Computed values

DD-PBE0 on HSE06 geometries run on θ-Al2O3 in C2/m, Si dopant on an Al site, charge 0, spin 1/2, on the Al site with 4 O at a mean 1.77 Å, about C1 symmetry, nucleus: O with 1 Si at 1.70 Å and 2 Al at 1.82 to 1.83 Å, 1.7 Å from the atom with the most spin (remark: this charge is never the stable one) finished: ¹⁷O hyperfine coupling (Axx + Ayy + Azz)/3 = -171 MHz, uniaxial hyperfine constant b of the oxygen-17 nucleus (A∥ = a + 2b) = -15.0 MHz, quadrupolar coupling constant χ of oxygen-17 = 3.76 MHz, spin-up minus spin-down electron count in the atom's Voronoi cell = 0.106 electrons
PBEsol on HSE06 geometries run on polar orthorhombic HfO2 in Pca21, Zr–O complex (Zr_Hf–O_i), charge +1, spin 1/2, about C1 symmetry, nucleus: O with 3 Hf at 2.12 to 2.21 Å and 1 Zr at 2.30 Å, 2.55 Å from the atom with the most spin (remark: this charge is never the stable one; the electron may be partly the host's own) finished: ¹⁷O hyperfine coupling (Axx + Ayy + Azz)/3 = -3.42 MHz, uniaxial hyperfine constant b of the oxygen-17 nucleus (A∥ = a + 2b) = -3.52 MHz, quadrupolar coupling constant χ of oxygen-17 = -1.14 MHz, spin-up minus spin-down electron count in the atom's Voronoi cell = 0.020 electrons
r2SCAN on HSE06 geometries run on ordered Hf0.5Zr0.5O2 in Pc, Ta dopant on a Hf site, polar orthorhombic phase, Hf and Zr in alternate (001) planes, charge -1, spin 1, about C1 symmetry, nucleus: O with 2 Zr at 2.12 to 2.25 Å, 1 Hf at 2.16 Å and 1 Ta at 2.17 Å, 2.17 Å from the atom with the most spin (remark: in a test radical the isotropic part was over 25% off the all-electron value) finished: ¹⁷O hyperfine coupling (Axx + Ayy + Azz)/3 = -2.98 MHz, uniaxial hyperfine constant b of the oxygen-17 nucleus (A∥ = a + 2b) = 1.96 MHz